Computed values

* ordered W0.125Mo0.875N (Pmm2, #25): r2SCAN meta-GGA density of states N(E) averaged over approximately EF ± 0.4 eV 0.379 states/eV per atom
* Ti2CN (R-3m), Mo substituting for Ti, 7.14% Mo: DFT (PBEsol) density of states N(E) averaged over approximately EF ± 0.4 eV 0.311 states/eV per atom
* SrAl2Si2 (P-3m1): PBE+D4 density of states N(E) averaged over approximately EF ± 0.4 eV 0.120 states/eV per atom
* NbSi2 (P3_212, #153), neutral Si vacancy defect (VSi), 27-atom simulation cell: r2SCAN meta-GGA (remark: doubtful: the average over energy may be far from the value at the Fermi level itself, and can even change the other way) density of states N(E) averaged over approximately EF ± 0.4 eV 0.323 states/eV per atom
* Al5Ni3 (C2/m, #12), Ga-for-Al substitution (GaAl) (next to 7 Al and 5 Ni), 1/20 substitution: DFT-LDA density of states N(E) averaged over approximately EF ± 0.4 eV 0.404 states/eV per atom
* CdTi (P4/nmm, #129), Pb-for-Cd substitution (PbCd), doped with 12.5% lead: DFT (PBEsol) density of states N(E) averaged over approximately EF ± 0.4 eV 0.733 states/eV per atom
* AsBaPPd2 (P4/mmm, #123), neutral P vacancy defect (VP), 30-atom simulation cell: DFT (PBE) (remark: doubtful) density of states N(E) averaged over approximately EF ± 0.4 eV 0.481 states/eV per atom
* AlC4HfZr2 (Pmmm, #47): rSCAN density of states N(E) averaged over approximately EF ± 0.4 eV 0.358 states/eV per atom
* MgSi2 (R-3m): revPBE+D3(BJ) (remark: doubtful) density of states N(E) averaged over approximately EF ± 0.4 eV 0.232 states/eV per atom
* Hf2Ta2VC5 (R3m): DFT (PBE) density of states N(E) averaged over approximately EF ± 0.4 eV 0.315 states/eV per atom
* ordered CuSe0.5Te0.5 (Pmm2, #25), neutral Se interstitial (Se_i), 32-atom simulation cell: r2SCAN+D3(BJ) density of states N(E) averaged over approximately EF ± 0.4 eV 0.353 states/eV per atom
* ordered Hf0.4Zr0.6N (C2/m, #12), neutral N vacancy defect (VN) (site 3 of 3), 30-atom simulation cell: DFT (PBE) density of states N(E) averaged over approximately EF ± 0.4 eV 0.332 states/eV per atom
* LaAg2Mg (Fm-3m): DFT (PBE) density of states N(E) averaged over approximately EF ± 0.4 eV 0.740 states/eV per atom
* gamma-AlTi (P4/mmm, #123): DFT (PBEsol) density of states N(E) averaged over approximately EF ± 0.4 eV 0.876 states/eV per atom
* hcp Fe (P63/mmc): r2SCAN+rVV10 (remark: doubtful) density of states N(E) averaged over approximately EF ± 0.4 eV 1.230 states/eV per atom
* C5Nb2Si3 (Imm2, #44): r2SCAN meta-GGA density of states N(E) averaged over approximately EF ± 0.4 eV 0.475 states/eV per atom
* Co2NiSi6 (P-3m1, #164), Ge-for-Si substitution (GeSi) (next to 4 Co), 1/24 substitution: DFT (PBEsol) density of states N(E) averaged over approximately EF ± 0.4 eV 0.258 states/eV per atom
* CHf2In MAX phase: DFT (PBE) density of states N(E) averaged over approximately EF ± 0.4 eV 0.267 states/eV per atom
* HfTi3Si4 (Pm): DFT (PBE) density of states N(E) averaged over approximately EF ± 0.4 eV 0.377 states/eV per atom
* Ge3SiSn2 (P3m1, #156), In-for-Sn substitution (InSn) (site 2 of 2), doped with 25% indium: DFT (PBE) density of states N(E) averaged over approximately EF ± 0.4 eV 0.187 states/eV per atom
* O6ReW (Pmma, #51): r2SCAN meta-GGA density of states N(E) averaged over approximately EF ± 0.4 eV 0.130 states/eV per atom
* NbSe2 (P6_3/mmc, #194): vdW-DF-C09 density of states N(E) averaged over approximately EF ± 0.4 eV 0.605 states/eV per atom
* Pt3Se4Te2 (P-3m1, #164), neutral Pt vacancy defect (VPt) (next to 3 Se and 3 Te), 36-atom simulation cell: vdW-DF2 density of states N(E) averaged over approximately EF ± 0.4 eV 0.363 states/eV per atom
* AlCu (R-3m, #166), Fe-for-Cu substitution (FeCu), 1/16 substitution: DFT (PBEsol) density of states N(E) averaged over approximately EF ± 0.4 eV 0.383 states/eV per atom, degree of spin polarisation around EF -8.53 %, net μ_spin per cell 1.574 μ_B, largest local spin magnetic moment μ_spin 1.567 μ_B
* ordered Ta0.5Nb0.5P (Cm, #8), Ge-for-P substitution (GeP) (site 1 of 6), doped with 5.56% germanium: DFT (PBE) density of states N(E) averaged over approximately EF ± 0.4 eV 0.246 states/eV per atom
* Ca4In2N (I4_1/amd, #141): r2SCAN meta-GGA density of states N(E) averaged over approximately EF ± 0.4 eV 0.271 states/eV per atom
* AlCu2Ni (P2/m, #10), Au-for-Cu substitution (AuCu) (next to 2 Al, 6 Cu and 4 Ni), 25% Au-doped, at a (010) biaxial strain of +3.6% (ordered structure's axes): optB88-vdW density of states N(E) averaged over approximately EF ± 0.4 eV 0.457 states/eV per atom
* Se6TaTi2, P-for-Se substitution (PSe) (next to 3 Ti) in a sheet, doped with 8.33% phosphorus: DFT-LDA density of states N(E) averaged over approximately EF ± 0.4 eV 0.406 states/eV per atom
* CoCu5 (R-3m, #166), neutral antisite Cu on the Co sublattice (CuCo), 24-atom simulation cell: DFT (PBEsol) density of states N(E) averaged over approximately EF ± 0.4 eV 0.682 states/eV per atom, degree of spin polarisation around EF -50.42 %, net μ_spin per cell 4.601 μ_B, largest local spin magnetic moment μ_spin 1.406 μ_B
* CSi3 (P3m1): SCAN density of states N(E) averaged over approximately EF ± 0.4 eV 0.127 states/eV per atom
* Ge3PbSi2 (P3m1, #156), neutral antisite Ge on the Pb sublattice (GePb), 24-atom simulation cell: AM05 density of states N(E) averaged over approximately EF ± 0.4 eV 0.144 states/eV per atom
* LiMg7 (P-6m2, #187): DFT (PBEsol) density of states N(E) averaged over approximately EF ± 0.4 eV 0.384 states/eV per atom